First-principles data

crystal, symmetry, system, lab value, method, result
Sn2CN4, Aea2, -, -, PET-OMat-S (machine-learned potential), formation energy 0.23 eV/atom
cassiterite (tin dioxide), -, "+1.5% biaxial strain in (100), no Poisson relaxation", unstrained SnO2 (P42/mnm): band gap 3.54 eV, ωB97X, calculated band gap 7.39 eV